| Compound | Space group | Functional | Mean atomic volume [A^3/atom] |
|---|---|---|---|
| Ru2MgLu3 | P4/mmm, No. 123 | r²SCAN | 21.0 |